DFT results

We ran HSE06 on a defect pair of an As dopant on a Ge site and a Ge vacancy in rutile GeO2 (space group P42/mnm, no. 136) (charge -2, spin 1/2, about C1 symmetry, nucleus: O with 3 Ge at 1.87 to 1.92 Å, 2.65 Å from the atom with the most spin) and found that its net p spin on the atom (in its PAW sphere) is 0.017 electrons. When a defect pair of a Si dopant on a B site and a N vacancy in h-BN (space group P63/mmc, no. 194) (at the measured lattice, charge -1, spin 1/2, about C2 symmetry, nucleus: N with 3 B at 1.40 to 1.44 Å, 2.76 Å from the atom with the most spin, mean of 2 alike) is calculated with HSE06, the net p spin on the atom (in its PAW sphere) is 0.009 electrons. We ran HSE06 on a defect pair of a Cu dopant on a Zn site and a Na dopant on a Zn site in ZnO (charge -1, spin 1/2, about Cs symmetry, nucleus: O with 3 Zn at 1.96 to 1.98 Å and 1 Cu at 1.99 Å, 1.99 Å from the atom with the most spin) and found that its net p spin on the atom (in its PAW sphere) is 0.019 electrons. We ran HSE06 on O on P's site next to S on P's site in zinc-blende GaP (space group F-43m) (charge +1, spin 1/2, about Cs symmetry, nucleus: O with 3 Ga at 2.00 to 2.01 Å, part of the defect, 2.84 Å from the atom with the most spin) (remark: this charge is never the stable one) and found that its net p spin on the atom (in its PAW sphere) is 0.044 electrons. We ran HSE06 on a defect pair of a B dopant on a Si site and an interstitial Na atom in α-quartz SiO2 (space group P3221, no. 154) (charge +1, spin 1/2, about C1 symmetry, nucleus: O with 1 Si at 1.67 Å and 1 Na at 2.26 Å, with the most spin) (remark: not fully relaxed) and found that its net p spin on the atom (in its PAW sphere) is 0.710 electrons. When Ti on Zr's site next to interstitial O in monoclinic ZrO2 (space group P21/c) (charge -1, spin 1/2, about C1 symmetry, nucleus: O with 2 O at 2.04 to 2.34 Å and 3 Zr at 2.13 to 2.32 Å, part of the defect and with the most spin) is calculated with HSE06 (remark: this charge is never the stable one), the net p spin on the atom (in its PAW sphere) is 0.508 electrons. When La on Hf's site next to Sc on Hf's site in HfZrO4 (space group Pc) (polar orthorhombic phase, Hf and Zr in alternate (001) planes, charge -1, spin 1/2, about C1 symmetry, nucleus: O with 1 O at 2.08 Å, 2 Zr at 2.17 to 2.29 Å, 1 Hf at 2.20 Å and 1 Sc at 2.31 Å, 2.08 Å from the atom with the most spin) is calculated with HSE06 (remark: this charge is never the stable one), the net p spin on the atom (in its PAW sphere) is 0.344 electrons. When a defect pair of a C dopant on a N site and an O-on-N antisite defect in sinoite (Si2N2O) (charge +1, spin 1/2, about C1 symmetry, nucleus: O with 2 Si at 1.62 Å, 2.82 Å from the atom with the most spin) is calculated with HSE06, the net p spin on the atom (in its PAW sphere) is 0.015 electrons.